Computed values

Al2Cu3La [P6/mmm]
functional: rev-vdW-DF2
remark: doubtful
near-Fermi-level density of states (DOS, window half-width ≈ 0.2 eV): 0.530 states/eV per atom

Ta6Ge2P [P-62m]
functional: HSE06 hybrid DFT
near-Fermi-level density of states (DOS, window half-width ≈ 0.2 eV): 0.714 states/eV per atom